- trigonal Fe5Pd (space group No. 164): PBEsol total magnetic moment per atom 2.3 μB per atom